{"formula": "ScNbNi2Sn2", "sg": "I-42d, no. 122", "xc": "a fit to the RPA's screening (on r²SCAN's bands)", "screening parameter [Å⁻¹]": 1.37}
{"formula": "sinoite (disilicon dinitride oxide)", "xc": "a fit to the RPA's screening (on r²SCAN's bands)", "screening parameter [Å⁻¹]": 1.39}
{"formula": "Ca2CdSb2", "sg": "Pnma, no. 62", "xc": "a fit to the RPA's screening (on r²SCAN's bands)", "screening parameter [Å⁻¹]": 1.16}
{"formula": "MgTa2O6", "sg": "P42/mnm", "xc": "a fit to the RPA's screening (on r²SCAN's bands)", "screening parameter [Å⁻¹]": 1.40}
{"formula": "zinc-blende ZnS", "sg": "F-43m, no. 216", "xc": "a fit to the RPA's screening (on r²SCAN's bands)", "screening parameter [Å⁻¹]": 1.28}
{"formula": "Ga4Sb2S9", "sg": "P2_1/m, no. 11", "xc": "a fit to the RPA's screening (on r²SCAN's bands)", "screening parameter [Å⁻¹]": 1.25}
{"formula": "CsCOF3", "sg": "P21/c", "xc": "a fit to the RPA's screening (on r²SCAN's bands)", "screening parameter [Å⁻¹]": 1.38}
{"formula": "Na2CuTaSe4", "sg": "Fddd, no. 70", "xc": "a fit to the RPA's screening (on r²SCAN's bands)", "screening parameter [Å⁻¹]": 1.14}
{"formula": "tetragonal ZrOS", "sg": "P4/nmm", "xc": "a fit to the RPA's screening (on r²SCAN's bands)", "screening parameter [Å⁻¹]": 1.45}
{"formula": "Cs2HfO3", "sg": "Cmcm, no. 63", "xc": "a fit to the RPA's screening (on r²SCAN's bands)", "screening parameter [Å⁻¹]": 1.32}
{"formula": "ordered Mg0.25Cd0.75Te", "sg": "Amm2, no. 38", "xc": "a fit to the RPA's screening (on r²SCAN's bands)", "screening parameter [Å⁻¹]": 1.12}
{"formula": "calcium carbonate (CaCO3)", "sg": "P-1, no. 2", "xc": "a fit to the RPA's screening (on r²SCAN's bands)", "screening parameter [Å⁻¹]": 1.46}
{"formula": "NaGaTe2", "sg": "I4/mcm, no. 140", "xc": "a fit to the RPA's screening (on r²SCAN's bands)", "screening parameter [Å⁻¹]": 1.14}
{"formula": "BaTeS3", "sg": "Pnma", "xc": "a fit to the RPA's screening (on r²SCAN's bands)", "screening parameter [Å⁻¹]": 1.22}
{"formula": "wolframite-type zinc molybdenum oxide", "xc": "a fit to the RPA's screening (on r²SCAN's bands)", "screening parameter [Å⁻¹]": 1.45}
{"formula": "chalcopyrite CuAlSe2", "sg": "I-42d", "xc": "a fit to the RPA's screening (on r²SCAN's bands)", "screening parameter [Å⁻¹]": 1.22}
{"formula": "scheelite-type strontium molybdate(VI)", "xc": "a fit to the RPA's screening (on r²SCAN's bands)", "screening parameter [Å⁻¹]": 1.39}
{"formula": "C3O2S2F4", "sg": "P2_1/c, no. 14", "xc": "a fit to the RPA's screening (on r²SCAN's bands)", "screening parameter [Å⁻¹]": 1.33}
{"formula": "HgZnO2", "sg": "R-3m", "xc": "a fit to the RPA's screening (on r²SCAN's bands)", "screening parameter [Å⁻¹]": 1.37}
{"formula": "rubidium hexafluorohafnate(IV) (Rb2HfF6)", "sg": "P-3m1, no. 164", "xc": "a fit to the RPA's screening (on r²SCAN's bands)", "screening parameter [Å⁻¹]": 1.42}
{"formula": "Sc2Zr5O13", "sg": "R3, no. 146", "xc": "a fit to the RPA's screening (on r²SCAN's bands)", "screening parameter [Å⁻¹]": 1.46}
{"formula": "CuGa5Se8", "sg": "P-42m, no. 111", "xc": "a fit to the RPA's screening (on r²SCAN's bands)", "screening parameter [Å⁻¹]": 1.22}
{"formula": "BaZnSiO4", "sg": "P63", "xc": "a fit to the RPA's screening (on r²SCAN's bands)", "screening parameter [Å⁻¹]": 1.36}
{"formula": "La2ZrSe5", "sg": "Pnma, no. 62", "xc": "a fit to the RPA's screening (on r²SCAN's bands)", "screening parameter [Å⁻¹]": 1.28}
{"formula": "La10Bi8O27", "sg": "P1", "xc": "a fit to the RPA's screening (on r²SCAN's bands)", "screening parameter [Å⁻¹]": 1.30}
{"formula": "MgSn2O3", "sg": "Pnma, no. 62", "xc": "a fit to the RPA's screening (on r²SCAN's bands)", "screening parameter [Å⁻¹]": 1.24}
{"formula": "YBi15O24", "sg": "Pm, no. 6", "xc": "a fit to the RPA's screening (on r²SCAN's bands)", "screening parameter [Å⁻¹]": 1.27}
{"formula": "orthorhombic bismuth metasilicate", "sg": "Cmc2_1, no. 36", "xc": "a fit to the RPA's screening (on r²SCAN's bands)", "screening parameter [Å⁻¹]": 1.34}
{"formula": "Tl2Cu2SnTe4", "sg": "Fmm2", "xc": "a fit to the RPA's screening (on r²SCAN's bands)", "screening parameter [Å⁻¹]": 1.19}
{"formula": "Ca3GaAs3", "sg": "Pnma, no. 62", "xc": "a fit to the RPA's screening (on r²SCAN's bands)", "screening parameter [Å⁻¹]": 1.20}
{"formula": "Ga2AlAsTe3", "sg": "Cm", "xc": "a fit to the RPA's screening (on r²SCAN's bands)", "screening parameter [Å⁻¹]": 1.16}
{"formula": "ordered ZnSe0.75S0.25", "sg": "I-42m, no. 121", "xc": "a fit to the RPA's screening (on r²SCAN's bands)", "screening parameter [Å⁻¹]": 1.23}